Calculated properties

HSE06+SOC run on junction between In0.4375Ga0.5625As0.4375P0.5625 and InxGa1−xP (x = 0.375), pseudomorphic on GaAs(110) finished: electron barrier from the first layer into the second = 0.192 eV, hole barrier from the first layer into the second = 0.289 eV, theoretical first layer's gap = 1.453 eV, theoretical second layer's gap = 1.935 eV